Simulation summary

Formula	Case	Functional	Mean Bader charge before the modification (surface Al bonded to 1 F of the added atoms) [e]	Mean Bader charge after the modification (surface Al bonded to 1 F of the added atoms) [e]	Mean length of the intact back bonds to O before the modification (surface Al bonded to 1 F of the added atoms) [Å]	Mean length of the intact back bonds to O after the modification (surface Al bonded to 1 F of the added atoms) [Å]
fluorine-exchanged hydroxylated α-Al2O3(0001) (15.3 bridging OH nm⁻², 5.1 nm⁻² of them replaced by F)	1.37 nm² cell	r2SCAN+rVV10	2.60	2.61	1.896	1.887